Simulation summary

DFT (r2SCAN) run on a-InGaZnO4 at a low density of 5.53 g/cm³, O atom (bonded to 3 Ga; 3.06 Å from the defect) at an O vacancy (charge 0; the missing O was bonded to 1 In, 1 Ga and 2 Zn; nearest metals In at 1.9 Å, Zn at 2.0 Å, Zn at 2.2 Å, Ga at 2.3 Å and Zn at 3.6 Å) (remark: not checked against measurements; a learned potential made the glass; with the core hole its sign may differ) finished: initial-state contribution to the O 1s binding energy shift from the average over O atoms in the defect-free film = 0.37 eV, O 1s binding energy shift in the initial-state approximation, relative to the same atom without the defect = 0.18 eV